First-principles data

1. ordered WTaSe0.5S0.5Te3 [Pm]: PBE (remark: doubtful: it relaxed to a cell whose proportions differ from the given one's by over 8%) formation energy -0.3 eV per atom
2. LaYSc2O6 [Cm]: PBEsol (remark: doubtful: it includes the strain energy of another functional's geometry) formation energy -3.5 eV per atom